Calculated properties

Task: estimate the r²SCAN+rVV10 result for Bi2SnGa2 (I4/mmm).
Answer: density of states at the Fermi level 0.44 per eV per atom

Q: What does r²SCAN give for NiCrSb2 (P-3m1)?
A: The density of states at the Fermi level is 0.45 per eV per atom.

Q: What does r²SCAN+rVV10 give for PdIn6Bi2 (P-62m)?
A: The density of states at the Fermi level is 0.39 per eV per atom.

Q: What does r²SCAN give for Cr5WV4 (P4/mmm)?
A: The density of states at the Fermi level is 0.79 per eV per atom.

Q: What does r²SCAN give for AlGa4Pt3La2 (P-4m2)?
A: The density of states at the Fermi level is 0.55 per eV per atom.

Q: What does r²SCAN give for In3Zn4MgBa2 (P-4m2)?
A: The density of states at the Fermi level is 0.49 per eV per atom.

Q: What does r²SCAN give for TcTa2 (I4/mmm)?
A: The density of states at the Fermi level is 0.33 per eV per atom.

Q: What does r²SCAN give for AgSrO2 (P4/mmm)?
A: The density of states at the Fermi level is 0.15 per eV per atom.

Q: What does r²SCAN give for Sn6Co7Ti4 (R-3m)?
A: The density of states at the Fermi level is 0.44 per eV per atom.

Q: What does r²SCAN give for Zr2AgIn5 (Pbam)?
A: The density of states at the Fermi level is 0.29 per eV per atom.

Task: estimate the r²SCAN result for Ti3TaMn2 (P4/mmm).
Answer: density of states at the Fermi level 0.90 per eV per atom

Q: What does r²SCAN give for AgInMo2O8 (C2)?
A: The density of states at the Fermi level is 0.12 per eV per atom.

Q: What does r²SCAN+U give for PtNiSr2O6 (P21/c)?
A: The density of states at the Fermi level is 0.34 per eV per atom.

Task: estimate the r²SCAN result for ordered Sr0.75Ca0.25Zn2 (R3m).
Answer: density of states at the Fermi level 0.60 per eV per atom

Task: estimate the r²SCAN+U result for Mn4La3SrO12 (Im-3m).
Answer: density of states at the Fermi level 0.077 per eV per atom

Task: estimate the r²SCAN result for Nb4BiSe8 (Imm2).
Answer: density of states at the Fermi level 0.38 per eV per atom